DFT results

Q: What does LDA give for tetragonal UNiSb2 (space group P4/nmm) (remark: not the ground state)?
A: The energy of formation is -0.28 eV per atom.

Task: estimate the BEEF-vdW result for hexagonal TaCu5 (space group P-62m).
Answer: energy of formation 0.11 eV per atom

Q: What does PET-OMAD-S (machine-learned potential) give for In2Sc3GaN6 (space group Pm)?
A: The energy of formation is -0.98 eV per atom.

Q: What does LDA give for orthorhombic Na3BrI2 (space group Imm2) (remark: doubtful: it includes the strain energy of another functional's geometry)?
A: The energy of formation is -1.51 eV per atom.

Task: estimate the PBEsol+D3(BJ) result for rhombohedral Li4SrAs2 (space group R-3m) (remark: doubtful: it includes the strain energy of another functional's geometry).
Answer: energy of formation -0.89 eV per atom

Q: What does r2SCAN+rVV10 give for Mo8Ni (space group I4/mmm)?
A: The energy of formation is 0.13 eV per atom.

Task: estimate the PET-OMat-S (machine-learned potential) result for IrCu7 (space group P4/mmm).
Answer: energy of formation 0.05 eV per atom

Task: estimate the PET-OMat-S (machine-learned potential) result for RuMnIr6 (space group P4/mmm).
Answer: energy of formation -0.11 eV per atom

Task: estimate the GGA-PBEsol result for tetragonal GaVO4 (space group I4_1/amd).
Answer: energy of formation -2.08 eV per atom

Task: estimate the HSE06 result for trigonal Ga6P3AsSb2 (space group P3m1).
Answer: energy of formation -0.35 eV per atom

Q: What does PET-OMat-S (machine-learned potential) give for monoclinic ordered Ba0.5Ca0.5Mn2Bi2 (space group Pm) (remark: not the ground state)?
A: The energy of formation is -0.06 eV per atom.

Q: What does RPA@r2SCAN give for orthorhombic Ta2CoAg (space group Pmm2) (remark: doubtful: it includes the strain energy of another functional's geometry)?
A: The energy of formation is 0.29 eV per atom.